Calculated properties

(100)-oriented AuCuZn2 surface (Pmmn, No. 59), 4.4 Å thick film | HSE06 | theoretical band gap E_g 0.0 eV
Ti2NbVO8 (Imm2, No. 44) | PBEsol+DMFT | max. long-lived d moment (PM state) 1.921 μ_B | highest instantaneous on-site magnetic moment of the d electrons 2.161 μ_B